[r2SCAN+rVV10] (110) MgF2 surface, ligand transfer F* + SiHCl(CH3)2 → Cl* + SiHF(CH3)2, which hands Cl to a top Mg atom (originally bonded to 5 F), 1.58 nm² supercell (remark: the ligand ends on another atom): Cl-Mg distance in the product between the atoms that were meant to bond = 3.79 Å
[r2SCAN+rVV10] clean MgO(100), ligand transfer O* + SOCl2 → O-SOCl* + Cl*, which hands Cl to a top Mg atom (originally bonded to 5 O), 1.41 nm² supercell (remark: the ligand ends on another atom): Cl-Mg distance in the product between the atoms that were meant to bond = 3.85 Å, length of the newly formed S-O bond in the product = 1.56 angstrom